formula, symmetry, functional, net magnetic moment [μB/atom]
AcRhSbO, P4/nmm, DFT (r2SCAN), 0.07
LaMnRhGe₂, I4̄m2, DFT (r2SCAN), 0.00
La₄Cu₃Ge, Pmm2, DFT (r2SCAN), 0.00
Ca₂RuN₃, Cmce, DFT (r2SCAN), 0.00